Computed values

Formula  System  Theory  Remark  Solute segregation energy, referenced to a substitutional site in bulk NiSi (negative values favour segregation) [eV]
Sn replacing Ni at the (110) twin boundary in NiSi with the MnP structure  substituting for Ni 2.7 Å from the boundary plane, one solute atom per 0.68 nm²  r2SCAN meta-GGA  not checked against measurements  -0.30